First-principles data

With RPBE//rev-vdW-DF2, we obtain for the reaction TiI* → Ti* + I* on Si/Ti-terminated C54-TiSi2(131) (axes a < b < c) (remark: this method puts whole depositions too far uphill) a reaction energy relative to isolated adsorbed species, without coadsorbate interactions of 0.69 eV. Calculations on the point defect Na(Ga) in monoclinic gallium(III) oxide (Ga_oct site, defect charge -2) with GGA-PBEsol yield a Na–O distance (5th to 6th nearest O atoms) of 2.27 Å and a k_stretch(Na–O) for the 5th–6th nearest O of 1.8 eV/Å². Calculations on the gas-phase dissociative ionization e⁻ + Si(GeH3)(OMe)3 → Si(OMe)3⁺ + GeH3 + 2 e⁻ with PBE0-D3(BJ)//ωB97X-D3(BJ) (remark: not checked against measurements) yield a reaction threshold energy from thermochemistry at 0 K of 9.39 eV. Calculations on an M-phase (P21/c) HfO₂ (1̄01) film with 8 layers of metal ions and vacuum on both sides (surface loading of 3 H₂O for every 35 Å² of each face) with r2SCAN+rVV10 (remark: not checked against measurements; sensitive to the arrangement of H) yield a cation interlayer relaxation Δd_1,2 vs. bulk (counted from the higher-E_vac surface) of 1.3 %, a cation interlayer relaxation Δd_2,3 vs. bulk (counted from the higher-E_vac surface) of 0.9 %, a cation interlayer relaxation Δd_3,4 vs. bulk (counted from the higher-E_vac surface) of 0.1 %, a cation interlayer relaxation Δd_4,5 vs. bulk (counted from the higher-E_vac surface) of 0.6 %, a cation interlayer relaxation Δd_5,6 vs. bulk (counted from the higher-E_vac surface) of 0.2 % and a cation interlayer relaxation Δd_6,7 vs. bulk (counted from the higher-E_vac surface) of 1.0 %. With LDA on rescaled PBEsol geometries, we obtain for the step along [1-10] on the (110) surface of MoSi2 (C11b structure, unreconstructed, one layer high, from the vicinal (2 2 -1) surface with terraces 15.6 Å wide, lowest-energy edge termination in PBEsol at midway chemical potentials, whose least coordinated atom is Si with 5 neighbours, with 1 more Si atom per period than the crystal and its terraces would have) (remark: such dipoles came out smaller than the few measured ones) an electric dipole moment of one repeat length of step (positive for work function change ΔΦ < 0) of -0.078 D. With GGA-PBEsol, we obtain for vacancies created by randomly removing Ru atoms in Al₃Ru₂ [I4/mmm, #139] (defect-to-lattice-site ratio 12.0:100, corresponding to 30% of the ruthenium positions) a mass per unit volume of 5.60 g/cc and a volumetric strain with respect to the ideal crystal with an equal number of sites (error bar of at least 0.5 percentage points) of -2.1 %. With rev-vdW-DF2//r2SCAN+rVV10, we obtain for the reaction Mo(NMe2)4 → C8H23MoN4* + H* (by C-H scission; Mo(NMe2)4 = tetrakis(dimethylamido)molybdenum) on clean W(110) surface (cell footprint 1.13 nm²) (remark: r2SCAN+rVV10 missed its lab check on barriers; a lower, reacted state exists; other bonds change too; the adsorbed molecule has a nearly broken bond) an activation energy from the adsorbed state of 0.47 eV. Calculations on an In atom (bonded to 5 O; 3.46 Å from the defect) at interstitial H (charge -1; as H on metal; nearest metals Zn at 1.7 Å, In at 1.9 Å, In at 2.9 Å, Zn at 3.1 Å and In at 3.5 Å) in amorphous 5:1:3 indium-gallium-zinc oxide with LAK on r2SCAN geometries (remark: such values missed their lab check, which had only other elements; a learned potential made the glass; usually not the lowest form at this charge; includes a lasting rearrangement of the glass) yield a ¹¹⁵In nuclear quadrupole coupling constant (C_Q) of -192 MHz. Calculations on As on O's site in rhombohedral BaTiO3 [R3m] (in the growth that favours it most, with chemical potentials relative to the elements of -0.18 eV for As and -4.18 eV for O) with r2SCAN with HSE06 band edges (remark: not checked against measurements) yield a formation energy at the VBM for charge state +4 of -4.51 eV, a formation energy at the VBM for charge state +3 of -3.17 eV, a formation energy at the VBM for charge state +2 of -0.47 eV, a formation energy at the VBM for charge state +1 of 1.91 eV, a formation energy at the VBM for charge state 0 of 4.40 eV and a formation energy at the VBM for charge state -1 of 7.12 eV. Calculations on antiperovskite AlY₃C (at the r2SCAN equilibrium geometry) with GGA-PBEsol (remark: its Fermi surface is small, so slight doping could change this greatly) yield a mean Fermi velocity v_F of 1.79 ×10⁵ m/s. Calculations on V_O + 2 H near the a-Al₂O₃/a-InGaZnO₄ interface (z = 6.6 Å into amorphous InGaZnO₄, with z = 0 at interface 2) with HSE (remark: one site in one model; a lower structure may be missing; the passivant doesn't stay bonded at the defect; a nearby site is lower; a lower state of another sort isn't counted; an unsure charge correction; includes a wider rearrangement of the stack; not checked against measurements) yield a binding energy, positive = bound, referenced to 2 separate H interstitial atoms 4.7 Å into the amorphous InGaZnO₄, at E_F = E_V(a-InGaZnO₄) of -0.82 eV and an E_B (bound if positive) relative to 2 separate interstitial H atoms at 4.7 Å in a-InGaZnO₄, for E_F = E_midgap(a-InGaZnO₄) of -0.82 eV. With transition-state theory on optB88-vdW//r2SCAN+rVV10, we obtain for the reaction [C2H3O2]H* + HfCl4 → [C2H3O2]HfCl3* + HCl at a full inhibitor layer of acetic acid (bound by AcOH + OH* → C2H3O2* + H2O; 3.9 per nm²) on non-crystalline Ta₂O₅ with 4.7 surface OH groups per square nanometer (cell footprint 1.27 nm², gas pressure set to 10 Pa) (remark: not checked against measurements; one patch of a glass that a learned potential made; the slab has a lower form; with estimated vibrations) an Arrhenius desorption energy E_des of the gaseous product, T = 250 °C of 0.29 eV and a common logarithm of k_des in s⁻¹ for the volatile product at 250 °C of 12.2. Calculations on dissolved Co in RuAl [Pm-3m] (rich limits set by the pure elements or spontaneous vacancies, ignoring other compounds) with r²SCAN (remark: this method missed its lab check; this route is in doubt) yield an activation energy for Ru-vacancy-mediated diffusion at equilibrium under Ru-rich conditions, referenced to the most stable site of 3.94 eV, an activation energy for Al-vacancy-mediated diffusion at equilibrium under Ru-rich conditions, referenced to the most stable site of 5.90 eV, an activation energy for Ru-vacancy-mediated diffusion at equilibrium under Al-rich conditions, referenced to the most stable site of 2.49 eV and an activation energy for Al-vacancy-mediated diffusion at equilibrium under Al-rich conditions, referenced to the most stable site of 10.14 eV. With transition-state theory on r2SCAN+rVV10, we obtain for the reaction B-O + H2O → B-OH + H-O of one molecule with one B-O bond in BPSG with an atomic ratio B:P:Si = 3:2:14 (modeled as Si₂₈B₆P₄O₇₅) (for one 1.35 Å bond taken as typical, with O (linking 1 B and 1 Si at 142°) displaced from the attacked B (3-fold coordinated by O)) (remark: not checked against measurements; the glass is a bond-switching model; no tunnelling or back reaction) a log10 of the pre-exponential factor in s⁻¹ at 900 °C, including the zero-point contribution of 12.0. With LC-ωPBE-D3(BJ)/SMD//B3LYP-D4 with no outer waters, we obtain for complex formation in water (C₅H₇O₂⁻ + [Cr(H₂O)₆]³⁺ ⇌ [Cr(C₅H₇O₂)(H₂O)₄]²⁺ + 2 H₂O) (ligand, in any protonation state: acetylacetonate) (remark: the same calculation in ωB97M-V/SMD missed its lab check; the method's mean absolute error on like measurements is 8.8 log units) a log10 of the stability constant at 25 °C of 28.1. Calculations on gaseous Te(NMe2)2 with PBE0-D3(BJ) yield a Te-N bond distance, center to ligand of 2.005 Å, an IAO net atomic charge on the central tellurium atom of 0.60 e and a q(Te) of the central atom from Bader analysis of 0.92 e. With r2SCAN+rVV10, we obtain for SiH3(NSi2H6) adsorbed on non-crystalline Si₃N₄ with 4.3 surface NH₂ and 4.3 surface NH per square nanometer (cell footprint 1.16 nm²) (remark: one patch of a glass that a learned potential made; the slab has a lower form) an adsorption-induced change in cell dipole moment, positive with the positive end outward of -0.31 e Å, a ΔE_ZPE of adsorption of 0.05 eV and a harmonic-limit adsorption entropy at 250 °C, 1 bar of -179 J/(mol K). With PBEsol ΔSCF on r2SCAN geometries, we obtain for an added Y atom (bonded to 7 O at 2.20 to 2.71 Å; 3.6 Å into the amorphous Al2O3 from the electrode's outer plane) at Y on Al's site (3.6 Å into the amorphous Al2O3 from the electrode's outer plane) in a stack of TiN(001)/a-Al₂O₃/TiN(001) (+5.2 O/nm²) (remark: atoms' shifts narrowly missed their lab check; one small model of the interface; the stack has a lower, rebuilt form; includes a wider rearrangement of the stack; atoms move off their sites; the oxide's binding energies are probably too high) a Fermi-referenced Y 3d binding energy of the solid minus the vacuum-referenced value for YF₃ gas of -7.83 eV. Calculations on the reaction CHNH2* → NH2* + CH* on Mo(110) with rev-vdW-DF2 (remark: not checked against measurements) yield a reaction energy relative to isolated adsorbed species, without coadsorbate interactions of -1.33 eV. With rev-vdW-DF2//r2SCAN+rVV10, we obtain for H₂S on hydroxylated rutile SnO₂(110) (4.7 terminal OH, 4.7 bridging OH per nm²) (molecularly adsorbed at 0.78 per nm²) (remark: not checked against measurements; depends on the slab's thickness) a binding energy to the surface (negative if bound) of -0.36 eV. With scalar-relativistic r2SCAN, we obtain for an isolated pair of neutral Ir atoms (lowest electronic state found, spin-unrestricted) (remark: spin-contaminated, so the true ground state's may differ) a net unpaired electron count at an internuclear distance of 1 Å of 2. Calculations on one triplet O2 molecule in a-Al₂SiO₅ (guest stationary in the most stable position of one cell, its centre 2.53 Å from the nearest atom of the empty glass, nearest guest–host pair O–O at 2.70 Å) with r2SCAN+rVV10 (remark: a learned potential made the glass; the search can miss sites where the gas takes an electron or reacts) yield a harmonic wavenumber ν̃ of the highest-frequency guest mode in a rigid glass matrix of 1610 cm⁻¹, a guest harm. vib. freq. (2nd highest, glass fixed) of 200 cm⁻¹, a 3rd highest harmonic vibrational wavenumber of the guest in the rigid glass of 180 cm⁻¹, a 4th highest harmonic vibrational wavenumber of the guest in the rigid glass of 110 cm⁻¹, a 5th highest harmonic vibrational wavenumber of the guest in the rigid glass of 90 cm⁻¹ and a 6th highest harmonic vibrational wavenumber of the guest in the rigid glass of 70 cm⁻¹. Calculations on the dissociative (e,2e) reaction of gas-phase NbFCl₃ leading to neutral NbFCl₂ and the Cl⁺ ion with PBE0-D3(BJ)//ωB97X-D3(BJ) (remark: not checked against measurements) yield a reaction threshold energy from thermochemistry at 0 K of 17.02 eV. With r2SCAN+rVV10//rev-vdW-DF2, we obtain for surface fragment Al(Me-amd)Cl₂ on the Al/Sc-terminated (111) face of Al₃Sc (Me-amd: N,N'-dimethylacetamidinate) (remark: the same calculation in rev-vdW-DF2 missed its lab check on binding energies; a pose with a barely broken bond is lower; some starts fell apart, so it may be short-lived) a Gibbs free energy change on adsorption (harmonic) at 200 °C and 10 Pa of 0.04 eV, a Gibbs free energy change on adsorption (harmonic) at 300 °C and 10 Pa of 0.35 eV and a Gibbs free energy change on adsorption (harmonic) at 400 °C and 10 Pa of 0.65 eV. Calculations on the dissociation of adsorbed CH₃ into adsorbed CH₂ and H on Pt(111) with rev-vdW-DF2 yield a d(C–H) at the transition state for the bond being cleaved of 1.54 Å, a magnitude of the imaginary frequency at the transition state in the rigid-slab approximation of 755 cm⁻¹, a q_Bader(ads) at the TS of 0.03 e and a change in forward activation energy on including zero-point energy of -0.12 eV. Calculations on the gas-phase reaction TiCl4 → TiCl3 + Cl with a collision-limit estimate on CCSD(T)//PBE0-D3(BJ) with Lindemann falloff (remark: not checked against measurements) yield a log10(k_max / s⁻¹) at 300 °C in 100 Pa N₂, with k_max an upper bound on the rate constant of -17.6. With HSE06-D3//r2SCAN+rVV10, we obtain for AlCl₃ on clean InAs(110) (molecularly adsorbed at 0.64 per nm²) (remark: the same calculation in r2SCAN+rVV10 missed its lab check; counts from the monomer, though the vapour can be largely dimers) a binding energy to the surface (negative if bound) of -2.37 eV. Calculations on Mo_Ti at the (0001) I2 stacking fault in Ti (titanium) [P6₃/mmc, #194] with r²SCAN (remark: not checked against measurements; a lower structure may be missing) yield a segregation energy at the site closest to the fault plane (negative = bound) of -0.254 eV. Calculations on (cyclopentadienyl)indium adsorbed on non-crystalline SiO₂ with 4.1 surface OH groups per square nanometer (cell footprint 1.45 nm², gas pressure set to 10 Pa) with transition-state theory on rev-vdW-DF2//r2SCAN+rVV10 (remark: not checked against measurements; one patch of a glass that a learned potential made; the reference surface relaxed to a lower form; the slab has a lower form) yield a log10 θ_eq of the intact molecule at 250 °C, neglecting reactions of -5.1. With HSE, we obtain for a vacancy of Si next to interstitial F in 4H-SiC [P63mc] (4H polytype, charge -2, spin 1/2, on the quasi-cubic site of Si, about Cs symmetry, nucleus: Si with 4 C at 1.86 to 1.89 Å, 4.55 Å from the atom with the most spin, mean of 2 alike) a spin-up minus spin-down electron count in the atom's Voronoi cell of 0.007 electrons, a PAW-sphere p spin population of the atom of 0.004 electrons and a d-orbital spin population in the atom's PAW sphere of 0.001 electrons. Calculations on the gas-phase insertion Ti(N(CH3)2)2Cl2 + SiH2 → Ti(N(CH3)2)2(SiH2Cl)Cl with ωB97X-D3(BJ) yield a first reactant's reacting Ti–Cl bond length of 2.23 Å, a Mayer bond order in reactant 1 of the Ti–Cl bond involved in the reaction of 1.03 and an atomic charge of Ti in the first reactant from Hirshfeld population analysis of 0.45 e. With r²SCAN, we obtain for an O atom (bonded to 1 In, 1 Ga and 1 Zn; 3.76 Å from the defect) at an O vacancy holding two H (charge 0; as two H on metals; the missing O was bonded to 2 In and 2 Zn; nearest metals Zn at 2.1 Å, Zn at 2.2 Å, In at 2.2 Å, In at 2.5 Å and Zn at 3.5 Å) in amorphous 1:1:2 indium-gallium-zinc oxide (remark: such values missed their lab check; a learned potential made the glass) a C_Q (e²qQ/h) of ¹⁷O of 5.71 MHz and a η_Q of 0.40.